First-principles data

crystal & system & theory & remark & result \\
\hline
BCl3 adsorbed on bare bixbyite In2O3(111) & coverage 0.56 per nm², intact & r²SCAN+rVV10 & at best metastable, as a reacted form is lower in r2SCAN+rVV10 & net Bader charge on the adsorbate 0.12 e; vacuum level shift on adsorption 0.37 eV \\
TiCl4 adsorbed on bare Pt(111) & coverage 0.94 per nm², intact & r²SCAN+rVV10 & the program warned about an electronic state & net Bader charge on the adsorbate -0.02 e; work function change on adsorption 0.02 eV \\
CO$_2$ on Cl-terminated Si$_{0.5}$Ge$_{0.5}$(100)-(2×1), with one Cl per dimer atom & associative (non-dissociative) adsorption at 0.82 nm⁻² & r²SCAN+rVV10 & one random arrangement of the alloy & net Bader charge on the adsorbate -0.01 e; vacuum level shift on adsorption -0.02 eV \\
Ru(acac)2(CO) adsorbed on Al-terminated RuAl(100) & acac: acetylacetonate & rev-vdW-DF2 & some starts fell apart, so it may be short-lived & net Bader charge on the adsorbate -3.65 e; work function change on adsorption (one adsorbate per 1.61 nm²) -0.03 eV; highest harmonic wavenumber of the adsorbate 3047 cm-1 \\
Al(CH$_3$)$_2$Cl$_2$/CoAl(110) with mixed Al/Co termination & - & rev-vdW-DF2 & a bond is so stretched that an adsorbate may be little more than its pieces; a pose with a barely broken bond is lower; some starts fell apart, so it may be short-lived & net Bader charge on the adsorbate -0.83 e; work function change on adsorption (one adsorbate per 0.91 nm²) -0.14 eV; highest harmonic wavenumber of the adsorbate 2990 cm-1 \\
OSiO adsorbed on Mo(321) & - & rev-vdW-DF2 & - & net Bader charge on the adsorbate -1.29 e; work function change on adsorption (one adsorbate per 1.11 nm²) 0.19 eV; highest harmonic wavenumber of the adsorbate 832 cm-1 \\
adsorbed SiI$_4$ on unpassivated Si(100) with a p(2×2) buckled-dimer reconstruction & associative (non-dissociative) adsorption at 0.85 nm⁻² & r²SCAN+rVV10 & at best metastable, as a reacted form is lower in r2SCAN+rVV10 & net Bader charge on the adsorbate -0.01 e; vacuum level shift on adsorption -0.59 eV \\
pyridine adsorbed on fluorinated monoclinic HfO2(001), with 7.6 bridging F per nm² & associative (non-dissociative) adsorption at 0.95 nm⁻² & r²SCAN+rVV10 & one of several forms of this termination; the surface is metastable, as it has a lower form & net Bader charge on the adsorbate 0.12 e; vacuum level shift on adsorption -1.30 eV \\